Crystal  Space group  Case  Theory  Mean nearest-neighbour distance [angstrom]  Average distance from the Al site to its 4 nearest neighbors [angstrom]
trigonal Al2PSb  P3m1  with the lattice vectors of Ga2PSb  DFT (r2SCAN)  2.454  2.517